With harmonic transition-state theory on rev-vdW-DF2, we obtain for the elementary step IrCl(CO)3* → Ir(CO)3* + Cl* on NH-covered Ir(111) with 5.8 preadsorbed NH per nm² (A = 1.03 nm²) (remark: this method missed its lab check on clean surfaces' barriers; a bond is so stretched that an adsorbate may be little more than its pieces; the layer rearranges into a higher form than its reference, and a lower one may exist; the saddle has no imaginary mode on a rigid slab; may be too fast, as any rise to the separated fragments isn't counted) a log₁₀ of the forward rate constant k_f (s⁻¹) at 200 °C of 8.6, a log₁₀ of the forward rate constant k_f (s⁻¹) at 300 °C of 9.3 and a log₁₀ of the forward rate constant k_f (s⁻¹) at 400 °C of 9.8.